DFT results

* rhombohedral SrTh3N4 (R-3m): r2SCAN E_f -1.62 eV atom⁻¹